Simulation summary

According to PBEsol, GeBi$_3$SbTe$_7$ (space group P3m1) has an electron band mass of 0.11 m₀.
According to PBEsol, CaZn3O4 (space group R3m) (-2.4% uniaxial strain along [11-20]) has an electron band mass of 0.22 m₀.
According to r2SCAN+D4, CuHFCl (space group R3m) has an electron band mass of 0.39 m₀.
According to r2SCAN, Ti$_2$ZrSr$_3$O$_9$ (space group Cmmm) (under biaxial strain of -1.5% in the (001) plane) has an electron band mass of 0.67 m₀.
At the PBEsol level, NbTaAg$_2$O$_6$ (space group C2) (remark: doubtful: the cells may differ in a second way, such as a distortion that only some of them made, so their differences needn't come from the stated change) shows an electron band mass of 0.74 m₀.
At the r2SCAN level, HfY$_2$SiO$_7$ (space group Cm) shows an electron band mass of 0.49 m₀.
At the PBE level, VTaO$_5$ (space group Cm) (under uniaxial strain of +3% in the [100] direction) shows an electron band mass of 3.48 m₀.
At the PBEsol level, BeCdSi2P4 (space group I-4) shows an electron band mass of 0.33 m₀.
At the mBJ level, Mg3CdZn4S8 (space group Pm) shows an electron band mass of 0.31 m₀.
According to vdW-DF, Cd$_2$MgSe$_3$ (space group P2$_1$) (under uniaxial strain of -0.5% in the [010] direction) has an electron band mass of 0.13 m₀.
At the PBEsol level, ordered CdTe$_{0.75}$Se$_{0.25}$ (space group P$\bar{4}$3m) shows an electron band mass of 0.05 m₀.
According to PBE+D3(BJ), trigonal Se (space group P3121) (remark: doubtful: it relaxed to a cell whose proportions differ from the given one's by over 8%) has an electron band mass of 0.10 m₀.
At the LAK level, ordered Sc$_{0.25}$Al$_{0.75}$N (space group Cm) shows an electron band mass of 1.12 m₀.
At the PBEsol level, CdSnO3 (space group C2/m) shows an electron band mass of 0.20 m₀.
According to PBE, ordered Sn$_{0.125}$Si$_{0.875}$ (space group P$\bar{4}$3m) (remark: doubtful: the gap is so narrow that the bands may be inverted) has an electron band mass of 0.24 m₀.
According to LDA (VWN), PbAs2S2Te2 (space group R-3m) has an electron band mass of 0.09 m₀.